Computed values

hybrid DFT (HSE06) predicts that MgB$_{4}$ (Pnma) has a longest distance from B to its first shell of neighbours of 1.819 Å. hybrid DFT (HSE06) predicts that GaAl$_{3}$BP$_{5}$ (Cm) (+1% uniaxial strain along [001]) has a longest distance from B to its first shell of neighbours of 2.153 Å and a mean transverse strain of -0.299 %. HSE06+D3 gives C$_{6}$H$_{6}$BIO$_{2}$ (P$\bar{1}$) a longest distance from B to its first shell of neighbours of 1.364 Å. DFT (r2SCAN) gives WCrB$_{8}$ (Pmn2$_{1}$) (at 4 GPa) a longest distance from B to its first shell of neighbours of 2.268 Å and a change in volume of -1.555 %. hybrid DFT (HSE06) gives BaBF$_{5}$ (Pmn2$_{1}$) (+1% biaxial strain in the (001) plane) a longest distance from B to its first shell of neighbours of 1.416 Å. DFT-PBEsol gives B3P2As (Pmm2) (at 16 GPa) a longest distance from B to its first shell of neighbours of 2.001 Å and a change in volume of -8.160 %. DFT-PBEsol gives NiCoB (Aem2) (-0.75% biaxial strain in the (100) plane) a longest distance from B to its first shell of neighbours of 2.120 Å and a strain normal to the (100) plane of 0.669 %. hybrid DFT (HSE06) predicts that Al$_{4}$B$_{2}$N$_{2}$As$_{3}$P (P1) (at 10 GPa) has a longest distance from B to its first shell of neighbours of 1.533 Å and a change in volume of -6.570 %. DFT-PBEsol gives FeB (Cmcm) (+0.5% uniaxial strain along [010]) a longest distance from B to its first shell of neighbours of 1.817 Å and a mean transverse strain of -0.146 %.